DFT results

At the r2SCAN+rVV10 level, the reaction Ge-O + H2 → Ge-H + H-O of one molecule with one Ge-O bond in amorphous phase of GeO2 (at one 1.75 Å bond picked as typical, with the attacked Ge bonded to 4 O, and the leaving O to 2 Ge at an angle of 132° to the bond, in the product) (remark: a learned potential made the glass; reducing the cations instead may be far more favourable) shows a net Bader charge of the germanium atom under attack of 2.22 e, an atoms-in-molecules (AIM) net charge of the leaving oxygen of -1.31 e, a QTAIM charge of the molecule's attacking H atom of -0.27 e and a Bader charge q(H) of the transferred atom of 0.68 e.